{"compound": "cubic AlAu₂Y", "space_group": "Fm-3m", "system": "same cell size and shape as YAu₂In", "method": "DFT-HSE06", "computed band gap E_g [eV]": 0.00}